DFT results

MgCr2O6 (Amm2, no. 38) was studied in r²SCAN+U, where its hydrostatic pressure coefficient of the energy gap equals 10.1 meV/GPa, its theoretical volume deformation potential of the band gap aV equals -0.64 eV, its theoretical change in the smallest direct energy gap per unit volumetric strain equals -0.75 eV, its d ln μ/d ln V of the magnetic moment μ equals 0.33 and its bulk modulus equals 63.0 GPa.
natrochalcite-type NaCo2Mo2O10H3 was studied in r²SCAN+U, where its hydrostatic pressure coefficient of the energy gap equals -39.8 meV/GPa, its theoretical volume deformation potential of the band gap aV equals 2.51 eV, its theoretical change in the smallest direct energy gap per unit volumetric strain equals 2.55 eV, its d ln μ/d ln V of the magnetic moment μ equals 0.02 and its bulk modulus equals 63.0 GPa.
Within r²SCAN+rVV10, C10H10BrO5P (P-1, no. 2) is found to have a hydrostatic pressure coefficient of the energy gap of -68.0 meV/GPa, a theoretical volume deformation potential of the band gap aV of 0.92 eV, a theoretical change in the smallest direct energy gap per unit volumetric strain of 0.75 eV and a bulk modulus of 13.6 GPa.
Within r²SCAN+U, CaFeSn(PO4)3 (R3c) is found to have a hydrostatic pressure coefficient of the energy gap of 38.9 meV/GPa, a theoretical volume deformation potential of the band gap aV of -5.15 eV, a theoretical change in the smallest direct energy gap per unit volumetric strain of -5.12 eV, a d ln μ/d ln V of the magnetic moment μ of 0.02 and a bulk modulus of 132 GPa.